the study of adsorption in the RPA (on RPBE's orbitals and r²SCAN+rVV10's structures) gives the (110) facet of GaP (gallium phosphide) (sites: 1) a RPA adsorption energy of NH3 of -1.31 eV. RPA, on RPBE's structures predicts that the (11-21) surface of CaCu5-type LaNi5 (space group P6/mmm) (sites: 1) has a RPA adsorption energy of NH3 of -0.96 eV.